With PET-OMat-S (machine-learned potential), we obtain for a GaAl4P4As(010) slab (space group Imm2, No. 44) (9.7 Å film) a surface energy per unit area of 0.87 J/m2. Calculations on an AgAuPdSn(110) slab (space group F-43m, No. 216) (4.6 Å film) with DFT-PBEsol (remark: doubtful: the cells may differ in a second way, such as a distortion that only some of them made, so their differences needn't come from the stated change) yield a surface energy per unit area of 0.89 J/m2.